Within PBE, tetragonal O3W (space group No. 129) (remark: doubtful) is found to have a distance from tungsten to the closest atom in its first coordination shell of 1.769 Å.